Formula	Method	Result
TaC/HfO2/SiO2 stack (t_HfO2 = 2.6 nm, t_SiO2 = 0.4 nm) with 1 cap-plane Y and 2 oxygen-plane N atoms	DFT (PBEsol)	work of separation 6.94 J/m²
Cd in 600 nm of Ga18In18N36, doped to 1e17 cm⁻³	VASP (PBE)	level above the valence edge 0.2221 eV; log10 of the SRH lifetime -4.63 s; solar efficiency 21.1 %